Simulation summary

## ordered Ga0.25Al0.75P in P-43m, fluorine at an interstitial site (F_{i}), chemically ordered alloy
DD-RSH-CAM results
distance from the F atom to its nearest neighbour, P (charge +1): 1.70 Å
distance from the F atom to its nearest neighbour, Al (charge -1): 2.06 Å